First-principles data

| formula | symmetry | system | method | remark | result |
|---|---|---|---|---|---|
| LiAgAl2Se4 | I-42m | +3.6% shear strain between [110] and [001] | DFT-r2SCAN | without LO-TO splitting | highest phonon wavenumber at q = 0 (without LO–TO splitting) 410 cm^-1 |
| La2GaSn | Amm2 | on the lattice of Sr2GaSn | r2SCAN+D3(BJ) | - | density of states N(E) averaged over approximately EF ± 0.2 eV 0.974 states/eV per atom; average vF 2.449 10⁵ m/s |